Simulation summary

| Compound | Space group | Case | Theory | Remark | Result |
|---|---|---|---|---|---|
| gas-phase dissociation Htriaz → triaz + H | - | parent molecule: 1,3-diisopropyltriazene, triaz: the neutral radical of the 1,3-diisopropyltriazenido ligand | r²SCAN-D4//ωB97X-D3(BJ) | not checked against measurements | bond dissociation energy (BDE) at 0 K 3.56 eV |
| interstitial Ba in amorphous SiO2 | - | averaged over the lowest-energy site in each cell | HSE06 on r²SCAN geometries | not checked against measurements; a learned potential made the glass; a charge between them is left out, as it didn't stay on the guest | transition level ε(0/+2) measured from the VBM 5.08 eV |
| hydroxylated monoclinic ZrO2(-111), with 4.5 bridging OH per nm² | - | O atom (in C5HF6O2; bonded to C, and to Zr of the surface; one of 2 alike) of reacted hexafluoroacetylacetone (enol) (split into C5HF6O2 (on Zr) and H (on O)), coverage 0.75 per nm² | PBEsol ΔSCF on r²SCAN+rVV10 geometries | not checked against measurements; other products may be lower; less sure, as electrons probably drifted into a level that the hole pulls down | core-level O 1s binding-energy shift (relative to O bonded to C in gaseous Hhfac) -1.97 eV |
| zincblende GaN with 6.25% Zr and 2.08% charge-compensating vacancies on the cation sublattice | - | σ = 0, single SQS configuration, Ga44Zr3N48 | DFT-LDA | not checked against measurements | energy relative to the wurtzite-type (B4) structure 19.8 meV per formula unit |
| Cs + Hg system (two neutral atoms in free space) | - | lowest-energy spin-unrestricted solution found | scalar-relativistic PBE0 | unlike r2SCAN's | net unpaired electron count at an internuclear distance of 0.7 Å 5 |
| amorphous InGaZnO_x (In/Ga/Zn molar ratio 1/3/2) | - | Zn atom (bonded to 5 O at 1.93 to 2.38 Å), non-defective cell, melt-quench realization 3 | HSE06 on r²SCAN geometries | such values missed their lab check; a learned potential made the glass | ⁶⁷Zn quadrupole coupling C_Q (eQV_zz/h) 17.5 MHz |
| gaseous B(OEt) | - | name: ethoxoboron | ωB97M-V//ωB97X-D3(BJ) | - | B 2s character of the added electron's orbital in the dissociated anion 62 %; B 2p character of the added electron's orbital in the dissociated anion 25 %; O 2p character of the added electron's orbital in the dissociated anion 5 %; excess-electron orbital weight outside the occupied shells of the isolated atoms (dissociated anion) 8 %; r_rms of the excess-electron orbital (fragmented anion) 1.4 Å |
| P21/c monoclinic Hf0.5Zr0.5O2 with 6.25% Y and 3.12% Ce cation-site substitution and 1.56% compensating O-site vacancies | - | σ = 0, single SQS configuration, Zr15Hf14Y2CeO63 | DFT (r2SCAN) | - | smallest pseudocubic lattice constant 5.181 Å; second-longest pseudocubic lattice parameter 5.217 Å; long-axis lattice parameter of the pseudocubic cell 5.352 Å |
| w-ZnO:Ca with Ca at 25% of cation sites | - | σ = 0, single SQS configuration, Zn36Ca12O48 | r²SCAN+rVV10 | - | average effective coordination number of Zn 4.0; mean bond length of zinc atoms 1.978 Å; average effective coordination number of Ca 4.1; mean bond length of calcium atoms 2.221 Å; average effective coordination number of O 3.7; mean bond length of oxygen atoms 2.011 Å |
| bare amorphous Al2O3 | - | reaction MoO2Cl2 → MoO2Cl* + Cl* at a full inhibitor layer of (dimethylamino)trimethylsilane (bound by SiMe3(NMe2) → SiC4H12N* + CH3*; 0.9 per nm²), 1.11 nm² cell | rev-vdW-DF2//r²SCAN+rVV10 | not checked against measurements; one patch of a glass that a learned potential made | TS energy relative to separated reactants -0.29 eV; ΔE‡ (from the adsorbed state) 1.23 eV; energy change of reaction from isolated reactants to adsorbed products -0.98 eV |
| OH-terminated α-cristobalite SiO2(101) (4.9 single silanols/nm²) | - | etch step (*O)2SiF2 + H2O(g) → (*O)SiF2(OH) + *OH (H2O breaking the Si-O back bond; once the site has reacted with 1 HF), cell area 1.63 nm² | RPBE//r²SCAN+rVV10 | not checked against measurements | adsorption energy of the unreacted molecule (negative = exothermic) -0.36 eV; energy of reaction, separated reactants to product 0.30 eV; ΔE (separated reactants → product, best site) -0.04 eV |
| Al | Fm-3m | interstitial O at the 1/2⟨110⟩ edge dislocation, 1/2⟨110⟩(111) slip system, dislocation line along ⟨112⟩, one defect every 9.8 Å along the dislocation | DFT (PBEsol) | the same calculation in r2SCAN missed its lab check | defect–dislocation interaction energy, with attraction counted as positive 0.17 eV |
| W(C2H5)F3* → WF3* + C2H5* on W(110) | - | - | r²SCAN+rVV10//rev-vdW-DF2 | this method puts whole depositions too far uphill | ΔE_r (each adsorbed species calculated separately) -0.60 eV |
| CrB-type WB | - | J ∥ [001] on (010), single crystal, Fuchs-Sondheimer-type diffuse surfaces with p = 0 | r²SCAN + a Boltzmann size-effect model | not checked against measurements; its bulk resistivity comes from a calculation that missed its lab check | electrical resistivity at T = 295 K for a square cross-section interconnect line with 5 nm width 22.5 uOhm cm; electrical resistivity at T = 295 K for a square cross-section interconnect line with 10 nm width 16.6 uOhm cm; electrical resistivity at T = 295 K for a square cross-section interconnect line with 20 nm width 13.6 uOhm cm |
| bare Ru(0001) | - | reaction C4H7O2* → C4H7O* + O* at a full inhibitor layer of butanoic acid (bound by nPrCOOH → C4H7O2* + ½ H2; 6.3 per nm²), 1.57 nm² cell | transition-state theory on rev-vdW-DF2//r²SCAN+rVV10 | r2SCAN+rVV10 missed its lab check on layers' densities and losses; faster ways of decomposing weren't searched; the product can fall back, so it assumes a further step that takes 1 s; the products may lie far above their lowest places | log10(net TOF / s⁻¹) at 150 °C, without competing reactions -11.5; log10(net TOF / s⁻¹) at 250 °C, without competing reactions -9.3; log10(net TOF / s⁻¹) at 350 °C, without competing reactions -7.8; log10(net TOF / s⁻¹) at 450 °C, without competing reactions -6.7 |
| gas-phase dissociation RhCp(CO)(PF3)⁺ → Rh(CO)(PF3) + Cp⁺ | - | - | ωB97M-V//ωB97X-D3(BJ) | not checked against measurements | ΔE of dissociation at 0 K 4.76 eV |
| gas-phase ion-pair formation e⁻ + ZrMeF → ZrF⁺ + CH3⁻ + e⁻ | - | - | CCSD(T)//ωB97X-D3(BJ) | not checked against measurements; a ground state's spin is unsure | thermochemical onset at 0 K 9.60 eV |
| NiF⁻ + OH channel of dissociative attachment to NiF(OH) in the gas phase | - | - | ωB97M-V//ωB97X-D3(BJ) | not checked against measurements; a ground state's spin is unsure; an electronic state is unsure | thermochemical onset at 0 K 2.61 eV |
| amorphous SiCN:H with a hydrogen content of 39 at.% (simulation cell Si36N22C28H54) | - | one CO molecule, at the bottleneck of one simulation cell, centered 2 Å from the nearest atom of the unperturbed glass, shortest guest–host contact C···H 2.14 Å | transition-state theory on r²SCAN+rVV10 | not checked against measurements; the glass is a bond-switching model; for the intact gas, which may also react with the glass; uncertain by an order of magnitude or more; a real film may be far more permeable | log10 of that cell's dilute-gas permeability in mol/(m s Pa) at 25 °C -21.5; log10 of that cell's dilute-gas permeability in mol/(m s Pa) at 200 °C -19.2; log10 of that cell's dilute-gas permeability in mol/(m s Pa) at 400 °C -18.0 |
| amorphous HfO2 with 6.7 OH/nm² | - | reaction Hf(NMe2)4 → HfC8H24N4(H)* (in which the surface's O-H bond parts, with what it took from the surface in brackets; Hf(NMe2)4 = tetrakis(dimethylamido)hafnium) at a full inhibitor layer of trimethoxy(phenyl)silane (bound by SiPh(OMe)3 + H* → SiC8H11O2* + CH4O; 2.5 per nm²), less one molecule per cell,, supercell area of 1.19 nm² | rev-vdW-DF2//r²SCAN+rVV10 | not checked against measurements; one patch of a glass that a learned potential made; the reference layer relaxed to a lower form | TS energy relative to separated reactants -0.31 eV; ΔE‡ (from the adsorbed state) 0.51 eV; shift of the transition-state energy by the inhibitor, inhibited less uninhibited surface, each at its best site 1.57 eV |
| third transition state in the aqueous cleavage of the Ge-Cl bond of Ge(OH)3-Cl by HF | - | 3 further explicit waters, etchant at 1 mol/L, associative path; at this point: Ge-Cl breaks and H transfer | B3LYP-D4/C-PCM | - | Ge–Cl(leaving group) distance 2.454 Å; imag. freq. (abs. value) 447 1/cm |
| N on O's site in amorphous In-Zn oxide (In:Zn = 1:5) | - | at an O site originally bonded to Zn at 1.96 Å, Zn at 1.98 Å, Zn at 2.00 Å, In at 2.23 Å | DFT (r2SCAN) | a learned potential made the glass; not checked against measurements, and a related check on crystals missed; the RPA puts such levels lower in energy; one site in one model; in a larger cell the conduction band may take its electrons | transition level ε(-1/+1) measured down from the CBM 0.54 eV |
| Bi_Ga point defect in suspended monolayer GaS | - | - | r²SCAN+rVV10 | not checked against measurements | E_f^0 referenced to solid bismuth and solid gallium 2.73 eV |
| HfSiO4 | I41/amd | H migration by the interstitial mechanism, path: the lowest for long-range travel along one line, charge +1 | DFT (r2SCAN) | not checked against measurements | migration energy 0.37 eV; volume of migration, defined as +∂E_m/∂p -0.1 Å^3; biaxial strain sensitivity of the activation energy for migration, (001) plane, tension positive 17 meV/%; minimum strain derivative of the migration barrier over orientations, uniaxial stress along [100] (tensile strain positive) 7 meV/%; maximum strain derivative of the migration barrier over orientations, uniaxial stress along [100] (tensile strain positive) 9 meV/% |
| Si-Ge bond breaking by HF(aq) in SiGe modeled as a SiF3-GeH3 cluster | - | explicit solvation by 3 further H2O, 1 mol dm⁻³ etchant, by an associative mechanism | PBE0-D3(BJ)/SMD//B3LYP-D4 | this method missed its lab check | relative Gibbs energy of the post-reaction complex (25 °C, separated reactants as zero) -69.1 kJ/mol |
| amorphous Si3N4 with 4.3 NH2 and 4.3 NH per 100 Å² of surface | - | inhibitor layer of 2,2,6,6-tetramethyl-3,5-heptanedione (enol) (bound by Hthd + NH2* → C11H19O2* + NH3), supercell area of 1.16 nm² | r²SCAN+rVV10 | this method missed its lab check on layers' densities and losses; one patch of a glass that a learned potential made; the slab has a lower form; this layer may not form | number of molecules per unit area at saturation (until sites run out or further molecules gain over 0.6 eV less than the first) 1.7 molecules per nm² |
| SiMe2Cl2 adsorbed on bare anatase TiO2(101) | - | adsorbed as the whole molecule, 0.86 per square nanometre | r²SCAN+rVV10 | not checked against measurements; at best metastable, as a reacted form is lower in r2SCAN+rVV10 | adsorption energy E_ads (negative = exothermic) -0.85 eV |
| vacancy-compensated Er-doped Pca2₁ ZrO2, Er on 6.25% of cation sites and vacancies on 1.56% of O sites | - | 0 GPa, one Zr30Er2O63 quasirandom supercell, spatially uniform +P to −P switching, tetragonal pathway | DFT-LDA | the same calculation in r2SCAN+rVV10 missed its lab check; real films switch at far lower fields | E_c,int from the path's maximum slope, forward direction 8.6 MV/cm; intrinsic E_c from the steepest slope of the path (backward) 8.2 MV/cm |
| Al_Si substitution at the CSL Σ5 (210)[001] symmetric tilt boundary in CaF2-structured NiSi2 | - | X_Si substitutional at the GB, distance to GB plane 2.3 Å, one X atom per 1.30 nm² | DFT (r2SCAN) | not checked against measurements | segregation energy from substitutional solution in the NiSi2 bulk (negative when the solute is bound) 0.04 eV |
| SiH(NMe2)3 adsorbed on bare β-Ga2O3(010) | - | coverage 0.73 per nm², reacted: split into SiC4H12N2 (on Ga and O), H (on Ga) and C2H6N (on Ga), 1 Si-H and 1 Si-N bonds opened | r²SCAN+rVV10 | not checked against measurements; the surface is metastable, as it has a lower form; other products may be lower | reactive adsorption energy from the gas (negative if exothermic) -3.91 eV |
| ferroelectric LiNbO3 | R3c | In on Nb's site, with the pure elements as reservoirs | hybrid DFT (HSE06) | a hybrid suits this metal reservoir poorly; not checked against measurements | ΔH_f (E_F = E_VBM + E_g/2) 6.19 eV; most stable charge state with the Fermi level at midgap -2 e; formation energy at the VBM for charge state +4 3.97 eV; formation energy at the VBM for charge state +3 4.78 eV; formation energy at the VBM for charge state +2 5.92 eV; formation energy at the VBM for charge state +1 7.23 eV |
| amorphous Ga-Zn-O with Ga:Zn = 1:2 | - | O atom (bonded to 1 Ga and 3 Zn; 3.26 Å from the defect) at interstitial H (charge +1; as a hydroxyl; nearest metals Zn at 2.5 Å, Zn at 2.7 Å, Zn at 2.8 Å, Ga at 2.8 Å and Ga at 3.1 Å) | HSE06 on r²SCAN geometries | such values missed their lab check; a learned potential made the glass; includes a lasting rearrangement of the glass | C_Q (e²qQ/h) of ¹⁷O -2.33 MHz |